First-principles data

wurtzite GaN with Zn on 4.17% of the cation sites and Zr on 4.17% of the cation sites, stress-free, one quasi-random Ga44Zn2Zr2N48 cell by r2SCAN+rVV10 (remark: not checked against measurements) => open-circuit longitudinal sound velocity along the c axis 7.88 km s⁻¹
magnesium- and tin-codoped wurtzite AlN, with 16.7% and 16.7% of cation sites occupied, respectively, stress-free, one quasi-random Al32Mg8Sn8N48 cell by DFT (LDA) => open-circuit longitudinal sound velocity along the c axis 8.96 km s⁻¹
beryllium- and germanium-codoped wurtzite AlN, with 8.33% and 8.33% of cation sites occupied, respectively, stress-free, one quasi-random Al40Be4Ge4N48 cell by hybrid DFT (HSE06) => open-circuit longitudinal sound velocity along the c axis 10.61 km s⁻¹
calcium- and tin-codoped wurtzite AlN, with 16.7% and 16.7% of cation sites occupied, respectively, stress-free, one quasi-random Al32Ca8Sn8N48 cell by DFT-PBEsol => open-circuit longitudinal sound velocity along the c axis 8.18 km s⁻¹
wurtzite GaN with Ca on 4.17% of the cation sites and Nb on 2.08% of the cation sites, stress-free, one quasi-random Ga45Ca2NbN48 cell by DFT (r2SCAN) (remark: not checked against measurements) => open-circuit longitudinal sound velocity along the c axis 7.79 km s⁻¹
wurtzite GaN doped with 16.7% In on the cation sites, stress-free, one quasi-random Ga40In8N48 cell by DFT (LDA) (remark: not checked against measurements) => open-circuit longitudinal sound velocity along the c axis 7.61 km s⁻¹
Zr-doped wurtzite AlN with Zr on 18.8% of cation sites and charge-compensating vacancies on 6.25% of cation sites, stress-free, one quasi-random Al36Zr9N48 cell by hybrid DFT (HSE06) => open-circuit longitudinal sound velocity along the c axis 8.53 km s⁻¹
magnesium- and zirconium-codoped wurtzite AlN, with 8.33% and 8.33% of cation sites occupied, respectively, (0001) film at -1% biaxial strain, one quasi-random Al40Mg4Zr4N48 cell by DFT-PBEsol (remark: not checked against measurements) => open-circuit longitudinal sound velocity along the c axis 9.73 km s⁻¹
strontium- and silicon-codoped wurtzite AlN, with 12.5% and 12.5% of cation sites occupied, respectively, stress-free, one quasi-random Al36Sr6Si6N48 cell by DFT-PBEsol => open-circuit longitudinal sound velocity along the c axis 9.37 km s⁻¹
wurtzite ZnO doped with 4.17% Be on the cation sites, stress-free, one quasi-random Zn46Be2O48 cell by DFT (r2SCAN) (remark: not checked against measurements) => open-circuit longitudinal sound velocity along the c axis 6.59 km s⁻¹
wurtzite AlN doped with 4.17% Nd on the cation sites, stress-free, one quasi-random Al46Nd2N48 cell by hybrid DFT (HSE06) => open-circuit longitudinal sound velocity along the c axis 10.38 km s⁻¹
wurtzite AlN with Sc on 20.8% of the cation sites, stress-free, one quasi-random Al38Sc10N48 cell by hybrid DFT (HSE06) => open-circuit longitudinal sound velocity along the c axis 9.67 km s⁻¹
zinc- and silicon-codoped wurtzite AlN, with 8.33% and 8.33% of cation sites occupied, respectively, (0001) film at +1% biaxial strain, one quasi-random Al40Zn4Si4N48 cell by r2SCAN+rVV10 (remark: not checked against measurements) => open-circuit longitudinal sound velocity along the c axis 10.46 km s⁻¹
wurtzite ZnO doped with 4.17% Cd on the cation sites, stress-free, one quasi-random Zn46Cd2O48 cell by r2SCAN+rVV10 (remark: not checked against measurements) => open-circuit longitudinal sound velocity along the c axis 6.38 km s⁻¹
zinc- and tin-codoped wurtzite AlN, with 8.33% and 8.33% of cation sites occupied, respectively, stress-free, one quasi-random Al40Zn4Sn4N48 cell by DFT (r2SCAN) => open-circuit longitudinal sound velocity along the c axis 9.77 km s⁻¹
magnesium- and niobium-codoped wurtzite GaN, with 33.3% and 16.7% of cation sites occupied, respectively, stress-free, one quasi-random Ga24Mg16Nb8N48 cell by hybrid DFT (HSE06) (remark: not checked against measurements) => open-circuit longitudinal sound velocity along the c axis 6.77 km s⁻¹
wurtzite AlN with B on 4.17% of the cation sites and Y on 4.17% of the cation sites, stress-free, one quasi-random Al44B2Y2N48 cell by DFT (r2SCAN) => open-circuit longitudinal sound velocity along the c axis 10.72 km s⁻¹
wurtzite AlN with Mg on 4.17% of the cation sites and Zr on 4.17% of the cation sites, stress-free, one quasi-random Al44Mg2Zr2N48 cell by hybrid DFT (HSE06) => open-circuit longitudinal sound velocity along the c axis 10.45 km s⁻¹
zinc- and silicon-codoped wurtzite Al₀.₆₇Sc₀.₃₃N, with 8.33% and 8.33% of cation sites occupied, respectively, stress-free, one quasi-random Al24Sc16Si4Zn4N48 cell by DFT-PBEsol => open-circuit longitudinal sound velocity along the c axis 8.12 km s⁻¹
wurtzite Al0.75Sc0.25N with Y on 2.08% of the cation sites, stress-free, one quasi-random Al35Sc12YN48 cell by DFT (LDA) => open-circuit longitudinal sound velocity along the c axis 8.97 km s⁻¹
calcium- and silicon-codoped wurtzite AlN, with 8.33% and 8.33% of cation sites occupied, respectively, (0001) film at +1% biaxial strain, one quasi-random Al40Ca4Si4N48 cell by r2SCAN+rVV10 (remark: not checked against measurements) => open-circuit longitudinal sound velocity along the c axis 10.31 km s⁻¹
wurtzite Al₀.₆₇Sc₀.₃₃N doped with 8.33% Y on the cation sites, (0001) film at +3% biaxial strain, one quasi-random Al28Sc16Y4N48 cell by DFT-PBEsol (remark: not checked against measurements) => open-circuit longitudinal sound velocity along the c axis 7.62 km s⁻¹
wurtzite GaN doped with 33.3% La on the cation sites, (0001) film at +2% biaxial strain, one quasi-random Ga32La16N48 cell by DFT (r2SCAN) (remark: not checked against measurements) => open-circuit longitudinal sound velocity along the c axis 5.58 km s⁻¹
wurtzite GaN doped with 8.33% In on the cation sites, (0001) film at -2% biaxial strain, one quasi-random Ga44In4N48 cell by DFT (r2SCAN) (remark: not checked against measurements) => open-circuit longitudinal sound velocity along the c axis 8.13 km s⁻¹
strontium- and hafnium-codoped wurtzite AlN, with 25% and 25% of cation sites occupied, respectively, stress-free, one quasi-random Al24Sr12Hf12N48 cell by DFT-PBEsol => open-circuit longitudinal sound velocity along the c axis 5.32 km s⁻¹
wurtzite ZnO doped with 66.7% Mg on the cation sites, (0001) film at +1% biaxial strain, one quasi-random Mg32Zn16O48 cell by DFT-PBEsol (remark: not checked against measurements) => open-circuit longitudinal sound velocity along the c axis 6.85 km s⁻¹
wurtzite AlN doped with 33.3% La on the cation sites, (0001) film at 0% biaxial strain, one quasi-random Al32La16N48 cell by DFT (r2SCAN) (remark: not checked against measurements) => open-circuit longitudinal sound velocity along the c axis 7.07 km s⁻¹
beryllium- and zirconium-codoped wurtzite AlN, with 12.5% and 12.5% of cation sites occupied, respectively, stress-free, one quasi-random Al36Be6Zr6N48 cell by DFT (LDA) (remark: linear only in small strains) => open-circuit longitudinal sound velocity along the c axis 9.29 km s⁻¹
magnesium- and titanium-codoped wurtzite GaN, with 25% and 25% of cation sites occupied, respectively, stress-free, one quasi-random Ga24Mg12Ti12N48 cell by r2SCAN+rVV10 (remark: not checked against measurements) => open-circuit longitudinal sound velocity along the c axis 7.50 km s⁻¹
wurtzite Al0.83Sc0.17N with Gd on 2.08% of the cation sites, stress-free, one quasi-random Al39Sc8GdN48 cell by DFT (r2SCAN) => open-circuit longitudinal sound velocity along the c axis 9.55 km s⁻¹
zinc- and tin-codoped wurtzite AlN, with 4.17% and 4.17% of cation sites occupied, respectively, stress-free, one quasi-random Al44Zn2Sn2N48 cell by DFT (LDA) => open-circuit longitudinal sound velocity along the c axis 10.30 km s⁻¹
wurtzite Al₀.₇₅Sc₀.₂₅N doped with 8.33% B on the cation sites, (0001) film at -3% biaxial strain, one quasi-random Al32Sc12B4N48 cell by DFT (LDA) (remark: not checked against measurements) => open-circuit longitudinal sound velocity along the c axis 9.65 km s⁻¹